Computed values

a Ga dangling bond (backed by three N) near the interface of SiO2 on the polar faces of Al0.25Ga0.75N, 0.6 Å into the Al0.25Ga0.75N from interface 1, the metal face, (0001), of Al0.25Ga0.75N against SiO2, total charge 0, reaction: among the atoms of Ga• + HCl, a step that breaks Ga-Cl, Ga-H, Ga-O and Cl-H and forms Al-Cl and O-H / r²SCAN+rVV10 + transition-state theory with a kT/h prefactor (remark: one path at one site in one model; a more direct path may be much lower; may include a change elsewhere in the stack; not checked against measurements) / log10 of the zero-point-corrected reverse rate per second (at 125 °C) 2.7 / log10 of the zero-point-corrected reverse rate per second (at 400 °C) 7.1